Calculated properties

Formula	Space group	Method	Mean-field ordering temperature excluding 4f moments [K]	Curie–Weiss temperature excluding 4f moments [K]	Magnon energy bandwidth [meV]	max. magnon speed [km s⁻¹]
Nd3MnAlS7	P63	r2SCAN	344	-354	36	17